Simulation summary

ordered In0.5Al0.5P0.5Sb0.5 (P2221) by PET-MAD-S 1.6 (machine-learned potential) => E_f -0.32 eV/atom
Y3FeIn5 (P-62m) by DFT (PBEsol) (remark: not the ground state) => E_f -0.41 eV/atom
BaAgAl3 (I4mm) by PET-OMat-S (machine-learned potential) => E_f -0.25 eV/atom
YAl2B5N8 (P3m1) by r2SCAN+D3(BJ)-ATM => E_f -0.37 eV/atom
Zr4Ti2MoBi (Amm2) by MACE-MPA-0 (machine-learned potential) => E_f -0.03 eV/atom
Ta5NbC2As2 (Amm2) by DFT (PBEsol) => E_f -0.57 eV/atom
NaYIn2I6 (R3) by HSE06 hybrid DFT => E_f -1.20 eV/atom
V3Si2C2N3 (R3m) by r2SCAN meta-GGA (remark: doubtful) => E_f -0.60 eV/atom
Au5Zn4Pb (P4/mmm) by vdW-DF3-opt2 (remark: doubtful: it includes the strain energy of another functional's geometry) => E_f -0.15 eV/atom
antiperovskite tetramanganese nitride (Pm-3m) by DFT (PBEsol) => E_f -0.27 eV/atom [observed: formation enthalpy = -30.5 kcal/mol (ε, 298 K)]
Pb2Sb2Te3S2 (Cm) by DFT (PBEsol) => E_f -0.20 eV/atom
YScAu2Sn2 (P3m1) by r2SCAN meta-GGA => E_f -0.85 eV/atom
potassium tetrathioarsenate (I-43m) by DFT-LDA => E_f -0.97 eV/atom
zinc silicon nitride (R3m) by PET-MAD-S 1.6 (machine-learned potential) => E_f -0.69 eV/atom
Zn6S5Se (P31m) by DFT (PBEsol) => E_f -0.80 eV/atom
tetragonal perovskite strontium tin oxide by HSE06 hybrid DFT => E_f -2.31 eV/atom
ordered BeS0.5Te0.5 (I-42d) by r2SCAN meta-GGA => E_f -0.78 eV/atom
Pt2Te (P63/mmc) by r2SCAN meta-GGA => E_f -0.19 eV/atom
SnCd2HgS4 (I-42m) by rMS-RPBEl => E_f -0.29 eV/atom
Sn9Ge3Si8 (C2) by BLYP (remark: doubtful: it includes the strain energy of another functional's geometry) => E_f 0.19 eV/atom
Y4PbPTe2 (Imma) by r2SCAN+rVV10 => E_f -1.43 eV/atom
Li2ZnGeS4 (Pmn21) by r2SCAN meta-GGA => E_f -1.05 eV/atom
Sn3SSe2Te3 (P3m1) by rMS-RPBEl (remark: doubtful: it includes the strain energy of another functional's geometry) => E_f -0.14 eV/atom
Co2In2SnSb (R3m) by r2SCAN meta-GGA => E_f 0.06 eV/atom